Simulation summary

Within MVS, Al₃NPAs (space group Imm2) (remark: doubtful) is found to have a reciprocal of the direction-averaged inverse hole effective mass of 0.447 m_0. Within DFT (r2SCAN), Li₃Nb₃Fe₂OsSn₃ (space group Imm2) (remark: doubtful) is found to have a reciprocal of the direction-averaged inverse hole effective mass of 0.755 m_0. NaCu₃O₂ (space group P2) was studied in DFT (PBEsol) (remark: doubtful), where its reciprocal of the direction-averaged inverse hole effective mass equals 1.684 m_0. Within mBEEF, Ba2HgSOBr2 (space group Cm) (remark: doubtful) is found to have a reciprocal of the direction-averaged inverse hole effective mass of 3.358 m_0. Within optB88-vdW, ZnInGaZrN₄ (space group Pm) is found to have a reciprocal of the direction-averaged inverse hole effective mass of 0.296 m_0. Cs5HBr4 (space group C2/m) was studied in DFT (PBEsol) (remark: doubtful), where its reciprocal of the direction-averaged inverse hole effective mass equals 1.993 m_0. SrPtWO₆ (space group P312) was studied in DFT (r2SCAN), where its reciprocal of the direction-averaged inverse hole effective mass equals 1.573 m_0. CaSnN₂ (space group I4̄2d) was studied in DFT (PBEsol), where its reciprocal of the direction-averaged inverse hole effective mass equals 0.684 m_0. Y₂Ag₂Te₃Se (space group Cm) was studied in TASK, where its reciprocal of the direction-averaged inverse hole effective mass equals 0.412 m_0. Within AK13, Sr₂Ag₂MgO₂Se₂ (space group I4/mmm) is found to have a reciprocal of the direction-averaged inverse hole effective mass of 0.749 m_0. Within DFT (r2SCAN), HInS2 (space group R3m) is found to have a reciprocal of the direction-averaged inverse hole effective mass of 0.952 m_0. Within DFT (r2SCAN), Cs₄ZnAs₂ (space group R3̄m) is found to have a reciprocal of the direction-averaged inverse hole effective mass of 1.278 m_0. Within r2SCAN+D3(BJ), Li₂ZnScInSe₄S (space group Cm) is found to have a reciprocal of the direction-averaged inverse hole effective mass of 0.759 m_0. Within DFT (r2SCAN), B₂CTe (space group I4̄2d) is found to have a reciprocal of the direction-averaged inverse hole effective mass of 0.372 m_0. Within SCAN, K₂Ca₂SbBi (space group P4mm) (remark: doubtful) is found to have a reciprocal of the direction-averaged inverse hole effective mass of 2.205 m_0. Within DFT-LDA, Sr3Sc2Li2O5Se2 (space group I4/mmm) is found to have a reciprocal of the direction-averaged inverse hole effective mass of 0.780 m_0. Within r2SCAN+rVV10, Sn₃S₄Se₂ (space group P3m1) is found to have a reciprocal of the direction-averaged inverse hole effective mass of 0.619 m_0. Cs₄ZnSb₂ (space group R3̄m) was studied in DFT (r2SCAN), where its reciprocal of the direction-averaged inverse hole effective mass equals 1.344 m_0. MgHgS₂ (space group Cm) was studied in DFT (r2SCAN) (remark: doubtful), where its reciprocal of the direction-averaged inverse hole effective mass equals 1.184 m_0. MgZn₅Te₆ (space group P3m1) was studied in AM05, where its reciprocal of the direction-averaged inverse hole effective mass equals 0.249 m_0. Na₂MgH₄ (space group I4/mmm) was studied in DFT-LDA (remark: doubtful), where its reciprocal of the direction-averaged inverse hole effective mass equals 0.929 m_0. BeZnSnPbP₄ (space group I4̄) was studied in DFT (r2SCAN), where its reciprocal of the direction-averaged inverse hole effective mass equals 0.165 m_0. Within DFT (PBEsol), ZrSi₂C₃ (space group Imm2) (remark: doubtful: the gap is so narrow that the bands may be inverted) is found to have a reciprocal of the direction-averaged inverse hole effective mass of 0.789 m_0. Al₅N₃O₃ (space group Pmm2) was studied in DFT (PBEsol) (remark: doubtful), where its reciprocal of the direction-averaged inverse hole effective mass equals 2.375 m_0.